DFT results

With r2SCAN, we obtain for an O atom (bonded to 2 Ga and 2 Zn; 3.02 Å from the defect) at interstitial H (charge -1; as a hydroxyl; nearest metals Ga at 2.4 Å, Zn at 2.4 Å, Zn at 2.7 Å, Zn at 3.1 Å and Zn at 3.2 Å) in amorphous Ga-Zn-O with Ga:Zn = 1:1 (remark: such values missed their lab check; a learned potential made the glass; metals trap two of the electrons, and in HSE06 such forms are almost never as stable as charge +1; includes a lasting rearrangement of the glass) an oxygen-17 quadrupolar coupling C_Q of 2.79 MHz and a η (EFG) of 0.86.

Calculations on Co(CO)3(NO) on clean α-Al2O3(0001) (coverage 0.73 × 10¹⁴ cm⁻², molecular state) with ωB97M-V//r²SCAN+rVV10 (remark: not checked against measurements; a bond of the surface opens) yield an adsorption energy, negative when adsorption is favourable of -1.08 eV.

With optB88-vdW//rev-vdW-DF2, we obtain for SiH3(ads) on Ti5Si3(0001), mixed Si–Ti termination (1.44 nm² surface supercell) (remark: not checked against measurements; its magnetic state may differ from rev-vdW-DF2's; the program warned about an electronic state) a mean energy of formation per adsorbate from SiH4(g) and H2(g) at 2.8 per nm² of -1.64 eV, a mean energy of formation per adsorbate from SiH4(g) and H2(g) at 3.5 per nm² of -1.40 eV and a mean energy of formation per adsorbate from SiH4(g) and H2(g) at 6.3 per nm² of -0.90 eV.

Calculations on a single N-for-O substitution in amorphous-phase InGaZnO4 (O site coordinated by one Ga (1.86 Å), one In (2.17 Å) and two Zn (2.18, 2.19 Å) in the pristine host, Fermi level at CBM, relative to ½N2 and ½O2) with HISS (remark: a learned potential made the glass; not checked against measurements, and a related check on crystals missed; one site in one model) yield an energy of formation for charge state +1 of 5.42 eV and an energy of formation for charge state -1 of 3.56 eV.